First-principles data

| Formula | Space group | Case | Functional | Cubic forces at classical thermal displacements percent of harmonic | Four phonon percent of heat carrying phonons scattering | Tunnelling percent of conductivity |
|---|---|---|---|---|---|---|
| O3-NaScO2 | - | temp. 300 K | DFT (r2SCAN) | 16 | 9 | 2 |
| rhombohedral RuSiP3O11 | R-3c, No. 167 | temp. 600 K | DFT (r2SCAN) | 18 | 20 | 31 |
| K2ZnSi2O6 | C2221 | at 600 K | DFT (r2SCAN) | 21 | 30 | 53 |
| BaLaCuO4 | I4mm | at 300 K | DFT (r2SCAN) | 15 | 18 | 9 |
| Cr2SiO4 | Fddd | at 300 K | r2SCAN+U | 15 | 13 | 3 |
| tetragonal ZnSiSb2 | I-42d, No. 122 | temp. 300 K | r2SCAN+rVV10 | 17 | 15 | 1 |
| monoclinic PdTe2O5 | C2/c, No. 15 | temp. 300 K | r2SCAN+rVV10 | 16 | 7 | 10 |
| Ca2HfZrN4 | P2/m | at 300 K | DFT (r2SCAN) | 11 | 9 | 4 |
| AgAuGa2O4 | P-6m2 | at 300 K | DFT (r2SCAN) | 16 | 11 | 1 |
| Lu2NiMnO6 | P21/c | at 600 K | r2SCAN+U | 20 | 15 | 17 |
| tetradymite (Bi2Te2S) | R-3m, No. 166 | temp. 600 K | r2SCAN+rVV10 | 26 | 19 | 15 |
| Ca4Bi2Te | I-42d | at 300 K | r2SCAN+rVV10 | 19 | 6 | 11 |
| Ni2Ge | Pnma | at 600 K | DFT (r2SCAN) | 30 | 17 | 32 |
| tetragonal Ba2WS5 | I4mm, No. 107 | temp. 300 K | r2SCAN+rVV10 | 18 | 12 | 12 |
| cubic CuSc5S8 | F-43m, No. 216 | temp. 300 K | DFT (r2SCAN) | 20 | 8 | 6 |
| CuAlTeS | Cc | at 300 K | DFT (r2SCAN) | 20 | 11 | 1 |
| orthorhombic Ba3SeS2 | Immm, No. 71 | temp. 300 K | r2SCAN+rVV10 | 19 | 8 | 2 |
| HfTaVO6 | P42nm | at 300 K | r2SCAN+U | 14 | 5 | 6 |
| tetragonal Y2WO6 | P4_2/mnm, No. 136 | temp. 300 K | DFT (r2SCAN) | 15 | 7 | 7 |
| orthorhombic RbEuSiS4 | P2_12_12_1, No. 19 | temp. 300 K | r2SCAN+rVV10 | 20 | 12 | 11 |
| α-Ta5Si3 | I4/mcm | at 300 K | DFT (r2SCAN) | 10 | 12 | 0.00 |
| rhombohedral NiMnTi2O6 | R3, No. 146 | temp. 300 K | r2SCAN+U | 15 | 5 | 5 |
| rhombohedral SrMn(SeO4)2 | R-3, No. 148 | temp. 300 K | r2SCAN+U | 15 | 25 | 40 |
| monoclinic SrCaMnGaO5 | C2, No. 5 | temp. 600 K | r2SCAN+U | 24 | 11 | 36 |
| monoclinic Ga2AlTe3 | C2/m, No. 12 | temp. 300 K | r2SCAN+rVV10 | 18 | 8 | 1 |
| ZnSnSbAs | Cc | at 300 K | r2SCAN+rVV10 | 18 | 10 | 1 |
| rhombohedral FeVF6 | R-3, No. 148 | temp. 600 K | r2SCAN+U | 28 | 17 | 19 |
| pseudocubic Si3P4 | P-43m, No. 215 | temp. 300 K | DFT (r2SCAN) | 15 | 4 | 0.00 |
| Mg2SnSiAs4 | I-4 | at 600 K | r2SCAN+rVV10 | 25 | 18 | 2 |
| triclinic BaCa2Si3O9 | P-1, No. 2 | temp. 600 K | DFT (r2SCAN) | 20 | 16 | 38 |
| monoclinic K3GeSe3 | C2/m, No. 12 | temp. 300 K | r2SCAN+rVV10 | 24 | 12 | 30 |
| monoclinic Cs2K2RuO4 | C2/m, No. 12 | temp. 300 K | DFT (r2SCAN) | 24 | 9 | 12 |